DFT results

compound, space group, case, method, remark, result
β-gallia, -, defect pair of a Sn atom occupying a Ga lattice site and a Li atom occupying a Ga lattice site, HSE, shallow levels aren't counted, highest stable charge 2 e; lowest stable charge -1 e
aluminium nitride, -, defect pair of a Zr atom occupying an Al lattice site and a Zr atom occupying an Al lattice site, HSE, shallow levels aren't counted, highest stable charge 2 e; lowest stable charge -2 e
monoclinic HfO2, P21/c, S on O's site next to Ti on Hf's site, HSE, S_O–Ti_Hf(+6) may not be converged; the host may rearrange around S_O–Ti_Hf(+6); shallow levels aren't counted, highest stable charge 6 e
cubic calcium difluoride, -, defect pair of interstitial F and an Y atom occupying a Ca lattice site, HSE, shallow levels aren't counted, highest stable charge 1 e